Nb2TiHfN4 [P2/m, monoclinic], +1.5% biaxial (001) strain at constant perpendicular cell length by DFT (PBEsol) -> density of electronic states g(E) within roughly 0.2 eV on either side of the Fermi level 0.413 states/eV per atom, E(ε) − E(0) 9.703 meV atom⁻¹, average of the two in-plane principal stresses (tension taken as positive) 9.893 GPa
CdSnS2 [P4mm] by rev-vdW-DF2 (remark: doubtful) -> density of electronic states g(E) within roughly 0.2 eV on either side of the Fermi level 0.128 states/eV per atom
FeCd2O6, 2D form by vdW-DF-cx (remark: doubtful: the run may have ended in a false, metastable or unconverged electronic or spin state) -> density of electronic states g(E) within roughly 0.2 eV on either side of the Fermi level 1.065 states/eV per atom, spin polarization near EF -4.56 %, largest local spin magnetic moment μ_spin 2.289 μB
Ti3HfSi4 [Pm, monoclinic] by DFT (PBE) -> density of electronic states g(E) within roughly 0.2 eV on either side of the Fermi level 0.287 states/eV per atom